formula  space group  method  result
Na₂Ni(SO₄)₂·4H₂O  P2₁/c, #14  r²SCAN+U  hole eff. mass (a direction) 9.5 mₑ; mh* (∥ b) 12 mₑ
Ni1 Rb2 S4 Ta1  Fddd, #70  r²SCAN+rVV10  hole eff. mass (a direction) 4.7 mₑ; mh* (∥ b) 16 mₑ
PdSn(BO3)2  P-1  r2SCAN  hole mass mh at 15° off the b-axis 5.0 mₑ; hole effective mass along a direction 18° from [1−10] 10 mₑ
Au1 Cs1 I1 Rb1  R3m, #160  r²SCAN+rVV10  effective mass of holes in the a–b plane 3.6 mₑ; mh* along c 19 mₑ
TiCl3  C2/m  r²SCAN+U+rVV10  mh* (∥ b) 10 mₑ; valence-band hole effective mass at an angle of 2° to a 14 mₑ
C₁₉H₁₅F₃N₂  P-1, #2  r²SCAN+rVV10  hole effective mass along a direction 32° from [111] 4.3 mₑ; hole effective mass along a direction 15° from [1−1−1] 8.8 mₑ
CoNb2(P2O7)3  P21/c  r²SCAN+U  mh* (∥ b) 32 mₑ
Am2(CO3)2(C2O4)·2H2O  Amm2  r2SCAN  mh* (∥ b) 11 mₑ; hole eff. mass (a direction) 14 mₑ; mh* along c 27 mₑ
As4 Ru1  P2₁/c, #14  r2SCAN  hole effective mass along a direction 13° from [10−1] 0.39 mₑ; mh* (∥ b) 0.47 mₑ; hole effective mass along a direction 10° from [101] 0.94 mₑ
C₇H₅NdO₇S  P-1, #2  r²SCAN+rVV10  hole mass mh at 13° off the b-axis 5.8 mₑ; valence-band hole effective mass at an angle of 19° to a 11 mₑ; m* of holes at 17° from the normal to (001) 26 mₑ
Bi1 Li6 O6 Rb1  R-3m, #166  r2SCAN  effective mass of holes in the a–b plane 1.8 mₑ; mh* along c 1.6 mₑ
S5 Tl5 U1  C2/m, #12  r²SCAN+rVV10  mh* (∥ b) 22 mₑ